DFT results

When a V_Te center in tetragonal Bi2O2Te (I4/mmm) is calculated with HSE06 hybrid DFT (remark: further charges may be stable), the (2+/1+) defect level above the top of the valence band is 0.29 eV, the (2+/1+) defect level below the bottom of the conduction band is 0.00 eV, the (1+/0) defect level above the top of the valence band is 0.29 eV and the (1+/0) defect level below the bottom of the conduction band is 0.00 eV.
When interstitial H in AgNiSbS3 (P212121) is calculated with r²SCAN with HSE06 band edges (remark: further charges may be stable), the ZPL (h⁺ capture at q = -1) is 1.11 eV, the relaxation energy E_rel (hole capture, initial charge -1) is 0.18 eV, the mean phonon energy ħω for hole capture at q = -1 is 78 meV, the classical activation barrier to radiationless hole capture at a centre of charge -1 is 1.23 eV, the vertical emission energy for radiative hole capture by the -1 state is 0.93 eV and the photoluminescence linewidth at 300 K for recombination of a valence-band hole with the defect in charge state -1 is 0.29 eV.
When a neutral V_Rh center in orthorhombic RhCa4 (Cmce) (Rh-rich) is calculated with r²SCAN+rVV10, the E_form is 0.85 eV.
When Ni on Zr's site in ZrO2 (Pca21) (in the growth that favours it most) is calculated with r²SCAN with HSE06 band edges (remark: further charges may be stable), the formation energy in the -4 charge state with the Fermi level at the valence band maximum is 15.90 eV.